Simulation summary

Q: What does GGA-PBEsol give for monoclinic CuHgAlSe3 (space group Cm, No. 8)?
A: The mean atomic volume is 24 Å3/atom.

Task: estimate the r²SCAN result for tetragonal CaLiBi (space group P4/nmm, No. 129).
Answer: directional harmonic mean hole mass ⟨1/mh*⟩⁻¹ 0.212 m_e

Q: What does DFT-LDA give for trigonal Ta2MoSi2C5 (space group P3m1, No. 156) (ordered, space group P3m1, 36% unlike pairs)?
A: The electronic density of states near the Fermi level (within about 0.4 eV) is 0.417 states/eV per atom.

Q: What does GGA-PBEsol give for AgSO3 (space group P21/m)?
A: The mean atomic volume is 12 Å3/atom.

Task: estimate the mBEEF result for MgErNi4 (space group F-43m).
Answer: mean atomic volume 14 Å3/atom

Task: estimate the GGA-PBEsol result for monoclinic Cu2HgSnSeTe3 (space group Cm, No. 8).
Answer: electronic density of states near the Fermi level (within about 0.2 eV) 0.084 states/eV per atom

Q: What does SevenNet-l3i5 (machine-learned potential) give for trigonal BeCd5Se6 (space group P3m1, No. 156)?
A: The ΔHf is -0.6 eV per atom.

Task: estimate the r2SCAN+D3(BJ) result for trigonal W3ZrS7Te (space group P3m1, No. 156) (under 1 GPa) (remark: doubtful: the average over energy may be far from the value at the Fermi level itself, and can even change the other way).
Answer: electronic density of states near the Fermi level (within about 0.4 eV) 0.152 states/eV per atom